First-principles data

BaIr4Ge6 (I-42m), neutral Ir vacancy, 33-atom cell; r2SCAN meta-GGA; mean outward shift of the defect site's first shell of neighbours: 0.060 Å; largest shift of a host atom: 0.191 Å
tetragonal Y4RuPt3(110) slab (P4/mmm, tetragonal), thickness t = 7.3 Å; r2SCAN meta-GGA (remark: doubtful); density of states within about 0.2 eV of the Fermi level: 0.758 states/eV per atom